Simulation summary

Within r²SCAN, In substituting for Hf near the a-HfO2/a-InGa3Zn2O8 interface (layer: amorphous HfO2, distance from interface 1: 1.8 Å, bonded atoms: 6 O) (remark: one site in one model; a metastable level in HSE06; involves a charge at which the stack's own anions bond to each other; the same calculation in HSE06 missed its lab check) is found to have a transition level above valence band of amorphous InGa3Zn2O8 (+1/0) of 1.08 eV. Within r²SCAN, chlorine interstitial near the heterointerface of an amorphous Al2O3 film on amorphous InGa3Zn2O8 (site 1.3 Å deep on the a-InGa3Zn2O8 side of interface 2, coordination 1 Ga + 1 In + 1 Zn for q = +1, 1 Ga + 1 Zn for q = -1) (remark: one site in one model; a metastable level in HSE06; the glass itself may hold the carrier; includes a wider rearrangement of the stack; the defect moves or rebonds away from this site; the same calculation in HSE06 missed its lab check) is found to have a transition level above valence band of amorphous InGa3Zn2O8 (0/-1) of 0.34 eV.